r2SCAN+rVV10 gives ZrCl4 adsorbed on AlN(0001), with three F for every four top Al atoms (coverage 1.00 per nm², intact) (remark: not checked against measurements; the slab has an unscreened polarization field; a bond of the surface opens) an E$_{ad}$ (negative values indicate attraction to the surface) of -3.45 eV.
LDA predicts that 3.12 cat.% Mg-doped tetragonal HfO$_{2}$ (P42/nmc) with 1.56% compensating plus 1.56% uncompensated vacancies on the O sites (unstressed, disorder represented by a single Hf$_{31}$MgO$_{62}$ quasirandom cell) (remark: not checked against measurements; the cell is held, and may deform if free; the atoms moved further after the cell was relaxed, which leaves some stress) has an average ion-clamped dielectric constant ε$_{∞}$ of 5.38.